{"formula": "MgCd2ZnTe4", "sg": "I-4", "xc": "DFT-r2SCAN", "mass density [g/cm³]": 5.17, "energy relative to competing phases [meV per atom]": 8, "energy of cohesion [eV per atom]": 2.48}
{"formula": "cubic GeTe", "sg": "Fm-3m", "xc": "DFT-r2SCAN", "mass density [g/cm³]": 6.19, "energy of cohesion [eV per atom]": 3.07, "experiment": "density 6.14 g/cm³ (halite); GeTe (R3m): cohesive energy 589 kJ/mol (heats of formation)"}
{"formula": "Ti₂Ni", "sg": "Fd-3m", "xc": "DFT-r2SCAN", "mass density [g/cm³]": 5.78, "energy relative to competing phases [meV per atom]": -10, "energy of cohesion [eV per atom]": 4.95, "D(E_F) [per eV per atom]": 1.07}
{"formula": "AuBe5-type ZrCu₅", "xc": "DFT-PBEsol", "mass density [g/cm³]": 8.68, "energy relative to competing phases [meV per atom]": 4, "D(E_F) [per eV per atom]": 0.69}
{"formula": "SnWO4", "sg": "Pnna", "xc": "DFT-r2SCAN", "mass density [g/cm³]": 7.36, "energy relative to competing phases [meV per atom]": 2, "energy of cohesion [eV per atom]": 5.79}
{"formula": "CaNiIn2", "sg": "Cmcm", "xc": "r2SCAN+rVV10", "mass density [g/cm³]": 6.50, "energy relative to competing phases [meV per atom]": 0, "energy of cohesion [eV per atom]": 3.55, "D(E_F) [per eV per atom]": 0.46}
{"formula": "ScIrO₄", "sg": "P2/c", "xc": "DFT-r2SCAN", "mass density [g/cm³]": 7.35, "energy relative to competing phases [meV per atom]": 74, "energy of cohesion [eV per atom]": 5.76, "D(E_F) [per eV per atom]": 0.21}
{"formula": "K₂WO₄", "sg": "C2/m", "xc": "DFT-r2SCAN", "mass density [g/cm³]": 4.24, "energy relative to competing phases [meV per atom]": -105, "energy of cohesion [eV per atom]": 5.38, "experiment": "density 4.208 g/cm³ (monoclinic)"}
{"formula": "Te₂O₅", "sg": "P2₁", "xc": "r2SCAN+rVV10", "mass density [g/cm³]": 5.76, "energy relative to competing phases [meV per atom]": 1, "energy of cohesion [eV per atom]": 3.82, "experiment": "density 5.69 g/cm³"}
{"formula": "LiMn3Cl8", "sg": "C2/m", "xc": "r2SCAN+rVV10", "mass density [g/cm³]": 2.92, "energy relative to competing phases [meV per atom]": 5, "energy of cohesion [eV per atom]": 3.52}
{"formula": "CaNb₂O₄", "sg": "Pbcm", "xc": "DFT-r2SCAN", "mass density [g/cm³]": 5.47, "energy relative to competing phases [meV per atom]": -80, "energy of cohesion [eV per atom]": 6.69}
{"formula": "NbV2O7", "sg": "Pa-3", "xc": "DFT-r2SCAN", "mass density [g/cm³]": 3.05, "energy relative to competing phases [meV per atom]": 34, "energy of cohesion [eV per atom]": 6.23, "D(E_F) [per eV per atom]": 0.36}